Simulation summary

orthorhombic Na2SiSe3 (space group Cmc2_1) by SevenNet-0 (machine-learned potential) => shear modulus (Hill average) 7.37 GPa, Young's modulus (Hill average) 19.82 GPa, Poisson's ratio (Hill average) 0.344, longitudinal speed of sound in a polycrystal 3.221 km/s, transverse speed of sound in a polycrystal 1.570 km/s, elastic Debye temperature 171.3 K
rhombohedral Hf-Ru-Zn compound Hf3Ru4Zn (space group R-3m), +3% equibiaxial strain in (0001), other strain components zero by r²SCAN => density of states within about 0.2 eV of the Fermi level 0.491 states/eV per atom, mean in-plane stress, positive in tension 12.09 GPa
cubic zinc gallium selenide (space group Fd-3m) by PBEsol => mean electron mass 0.04 m_e
monoclinic ScNb2O6 (scandium niobium oxide) (space group P2_1/c) by r²SCAN => volume 11.9 Å³/atom
triclinic C10H18Br2N4S2Sn (space group P-1) by HISS (remark: doubtful: the cell's symmetry or starting geometry may have kept it from a lower structure) => mean electron mass 2.59 m_e
rhombohedral PbZnTe2 (lead zinc telluride) (space group R3m) by GW (G0W0 from r2SCAN) => calculated band gap 1.25 eV
tetragonal Rb2NaNbO4 (rubidium sodium niobium oxide) (space group I-42m) by SevenNet-0+D3(BJ) (machine-learned potential) => lowest optical phonon at the zone centre (negative if imaginary) 65.07 cm⁻¹
monoclinic Ga4S3Se2Te (space group Cm) by MVS => density of states within about 0.2 eV of the Fermi level 0.121 states/eV per atom
monoclinic ordered MnP0.25As0.75 (space group Pm), +1.2% uniaxial deformation along [001] by PBEsol => lattice constant a 5.322 Å, lattice constant b 3.282 Å, lattice constant c 5.995 Å, density 7.542 g/cm³, mean distance to the nearest neighbour 2.310 Å, shortest distance from P to its first shell of neighbours 2.240 Å
orthorhombic Rb2TaNbO6 (rubidium tantalum niobium oxide) (space group Imm2) by HSE06 => calculated band gap 3.85 eV
tetragonal Ru-Ni-Cu-Al compound Ru2NiCuAl2 (space group P4mm), -1% uniaxial deformation along [100] by PBEsol => calculated band gap 0.00 eV
tetragonal LiSr2AuO4 (lithium strontium gold oxide) (space group P4/mmm), under biaxial strain of +1% in the (001) plane by r²SCAN => mean electron mass 1.05 m_e
Fe4Co3Pt2 (space group Imm2) by PBEsol+DMFT => largest lasting moment of a d shell in the paramagnet 2.175 μB, largest instantaneous moment of a d shell 2.583 μB
Cd2Zn3SSe4 (space group R3m) by PBEsol+D3(BJ) => energy of formation -0.53 eV/atom
MgTi2O4 (space group Fd-3m), +2.4% uniaxial strain along [111] by LAK => calculated band gap 0.00 eV
SiI3At (space group Pmn21), at 4 GPa by r2SCAN+D3(BJ) => mean electron mass 0.50 m_e
cubic Ca-Zn-Sn compound Ca2ZnSn (space group Fm-3m) by PET-OMat-S (machine-learned potential) => bulk modulus 34 GPa
TaZnAl2 (space group I-4m2) by HSE06 (remark: without LO-TO splitting) => top optical phonon 370 cm-1
rhombohedral ordered In0.5Ga0.5P (space group R3m), ordered, space group R3m, 12% unlike pairs by r²SCAN => volume 23.0 Å³/atom
monoclinic Hf3S4Te2 (space group C2/m) by HSE06+D3(BJ) => calculated band gap 0.00 eV
SrH2F4 (space group Fddd) by PBEsol => energy of formation -2.71 eV/atom
GeSi4C2 (space group R3m), +1% biaxial strain in the (0001) plane by HSE06 => calculated band gap 0.00 eV
rhombohedral Y8Se3 (yttrium selenide) (space group R-3m) by rev-vdW-DF2 => volume 28.2 Å³/atom
V2WFe (space group Fm-3m) by OFR2 => volume 12.9 Å³/atom
ordered PbS0.5Se0.5, 2D sheet, -1.6% in-plane biaxial strain by r²SCAN (remark: doubtful) => ionization energy 4.30 eV
orthorhombic Mo3CAs (space group Cmcm), under biaxial strain of +1.5% in the (001) plane by r2SCAN+SOC => calculated band gap 0.00 eV
orthorhombic iridium tetrafluoride (space group Fdd2) by HSE06 => net moment 0.20 μB/atom
Cs3Li3As2 (space group R-3m) by LDA => calculated smallest direct gap 1.280 eV
tetragonal V-Ru-Co-Cd compound VRuCoCd (space group P4mm) by mBEEF => density of states within about 0.2 eV of the Fermi level 0.489 states/eV per atom
As4S3Te3, sheet, +3% biaxial strain in its plane by PBEsol => hole mass (harmonic mean over directions) 0.629 m_e, energy relative to the unstrained cell 8.946 meV/atom, mean in-plane stress, positive in tension 1.782 N/m
tetragonal Mg-Sn-Al compound Mg6SnAl (space group P4/mmm), under biaxial strain of +1.5% in the (100) plane by SevenNet-0 (machine-learned potential) => energy relative to the unstrained cell 1.526 meV/atom, mean in-plane stress, positive in tension 0.715 GPa
cubic cobalt(II) fluoride (space group Pa-3), up-up-down-down antiferromagnetic order by r²SCAN (remark: doubtful: the cells may be in different spin or electronic states, so their differences needn't come from the stated change) => energy relative to the parallel start -405.2 meV per Co atom